Computed values

1. fluorinated monoclinic HfO2(001), with 7.6 bridging F per nm², F atom (bonded to Hf of the surface) of reacted hexafluorobutadiene (split into C4F5 (on Hf and O) and F (on Hf)), coverage 0.95 per nm²: HSE06 ΔSCF on r2SCAN+rVV10 geometries (remark: not checked against measurements; one of several forms of this termination; the surface is metastable, as it has a lower form; other products may be lower) shift in F 1s binding energy relative to F–C in gaseous C4F6 at 1.35 Å bond length -4.03 eV